Calculated properties

TaN(001)/a-SiO2/TaN(001) MIM structure with 4.0 added oxygen atoms per nm², Si atom (bonded to 3 O at 1.63 to 1.65 Å and 1 N at 1.69 Å; bonded to the added N; 2.9 Å into the amorphous SiO2 from the electrode's outer plane) at interstitial N (2.0 Å into the amorphous SiO2 from the electrode's outer plane) in a stack by LAK ΔSCF on r2SCAN geometries (remark: atoms' shifts narrowly missed their lab check; one small model of the interface; atoms move off their sites; the oxide's binding energies are probably too high) => core-level Si 2p binding energy (from the Fermi level, calibrated to one measured line) 102.15 eV